Q: What does B2GP-PLYP-D3(BJ)//ωB97X-D3(BJ) give for the gas-phase dissociation InMe2Ph → InMePh + CH3 (remark: not checked against measurements)?
A: The bond cleavage energy at 0 K is 2.67 eV.

Q: What does ωB97M-V//ωB97X-D3(BJ) give for the gas-phase dissociation MnCl2 → MnCl + Cl (remark: not checked against measurements)?
A: The bond cleavage energy at 0 K is 4.61 eV.

Q: What does B2GP-PLYP-D3(BJ)//ωB97X-D3(BJ) give for the gas-phase dissociation BMe2(OiPr) → BMe(OiPr) + CH3 (remark: not checked against measurements)?
A: The bond cleavage energy at 0 K is 4.25 eV.

Q: What does CCSD(T)//ωB97X-D3(BJ) give for gas-phase MoO2S fragmenting into MoO2 and atomic sulfur (remark: not checked against measurements; some of this molecule's thresholds have a large triples correction)?
A: The bond cleavage energy at 0 K is 4.27 eV.

Q: What does B2GP-PLYP-D3(BJ)//ωB97X-D3(BJ) give for gas-phase TaHCl3 fragmenting into TaCl3 and atomic hydrogen (remark: not checked against measurements; a ground state's spin is unsure)?
A: The bond cleavage energy at 0 K is 2.78 eV.

Task: estimate the ωB97M-V//ωB97X-D3(BJ) result for the gas-phase dissociation (SiMe2OMe)2O → (CH3)2SiOSi(CH3)2OCH3 + OCH3 (parent molecule: 1,3-dimethoxytetramethyldisiloxane) (remark: not checked against measurements).
Answer: bond cleavage energy at 0 K 5.26 eV

Q: What does ωB97M-V//ωB97X-D3(BJ) give for the gas-phase dissociation WCl5(OiPr) → WCl4(OiPr) + Cl (remark: not checked against measurements; far from the other functionals)?
A: The bond cleavage energy at 0 K is 2.06 eV.

Task: estimate the CCSD(T)//ωB97X-D3(BJ) result for the gas-phase dissociation InH(OH2) → InH + H2O (remark: not checked against measurements).
Answer: bond cleavage energy at 0 K 0.24 eV

Task: estimate the r²SCAN-D4//ωB97X-D3(BJ) result for the gas-phase dissociation YCl2(SMe) → YCl(SMe) + Cl (remark: not checked against measurements).
Answer: bond cleavage energy at 0 K 5.39 eV

Q: What does r²SCAN-D4//ωB97X-D3(BJ) give for the gas-phase dissociation RhI(CO)3 → RhI(CO)2 + CO (remark: not checked against measurements)?
A: The bond cleavage energy at 0 K is 1.54 eV.

Q: What does CCSD(T)//ωB97X-D3(BJ) give for the gas-phase dissociation AlH2(nBu) → AlH(nBu) + H (remark: not checked against measurements)?
A: The bond cleavage energy at 0 K is 3.62 eV.

Task: estimate the PBE0-D3(BJ)//ωB97X-D3(BJ) result for bond scission in a free PH2(SH) molecule to form PH2 and SH (remark: not checked against measurements).
Answer: bond cleavage energy at 0 K 2.80 eV

Task: estimate the r²SCAN-D4//ωB97X-D3(BJ) result for the gas-phase dissociation Hf(EtCp) → Hf + EtCp (remark: not checked against measurements; an atom's spin-orbit lowering may be too small).
Answer: bond cleavage energy at 0 K 4.20 eV

Task: estimate the PBE0-D3(BJ)//ωB97X-D3(BJ) result for the gas-phase dissociation SiH2(NMe2)2 → SiH(NMe2)2 + H (remark: not checked against measurements).
Answer: bond cleavage energy at 0 K 3.70 eV

Q: What does PBE0-D3(BJ)//ωB97X-D3(BJ) give for the gas-phase dissociation Pd(allyl)F → PdF + allyl (remark: not checked against measurements)?
A: The bond cleavage energy at 0 K is 2.71 eV.

Q: What does r²SCAN-D4//ωB97X-D3(BJ) give for the gas-phase dissociation AlHMeCl → AlMeCl + H (remark: not checked against measurements)?
A: The bond cleavage energy at 0 K is 3.40 eV.